Calculated properties

## In4AlP2Sb3 (space group R3m, rhombohedral)
GGA-PBEsol results
E_f: -0.1 eV atom⁻¹

## CsZn4As3 (space group P4/mmm, tetragonal)
SCAN results
remark: doubtful: it includes the strain energy of another functional's geometry
E_f: -0.3 eV atom⁻¹

## MgZn2O3 (space group P3m1)
MACE-MPA-0 (machine-learned potential) results
E_f: -2.0 eV atom⁻¹

## NbSn2STe4Se, sheet
revPBE results
remark: doubtful: it includes the strain energy of another functional's geometry
E_f: -0.3 eV atom⁻¹

## NbTaAl10 (space group R-3)
PET-OMAD-S (machine-learned potential) results
E_f: -0.2 eV atom⁻¹

## LuCoF6 (space group P4_2/mcm, tetragonal)
PBE+U results
E_f: -3.3 eV atom⁻¹

## WTiS2Te2 (space group P3m1, trigonal)
PBE+D3(BJ) results
E_f: -0.7 eV atom⁻¹

## MnFe2Ni (space group Pmmm, orthorhombic)
PET-OMat-S (machine-learned potential) results
E_f: 0.0 eV atom⁻¹

## Ca5Ga2As6 (space group Pbam, orthorhombic)
MACE-MPA-0 (machine-learned potential) results
E_f: -0.9 eV atom⁻¹

## Pt2Pd2GeSi3 (space group Pm)
GGA-PBEsol results
E_f: -0.6 eV atom⁻¹

## SiGe (space group P63/mmc)
optB86b-vdW results
E_f: 0.3 eV atom⁻¹

## TiV2NbS8 (space group Pm, monoclinic)
r2SCAN meta-GGA results
remark: doubtful: it includes the strain energy of another functional's geometry
E_f: -1.0 eV atom⁻¹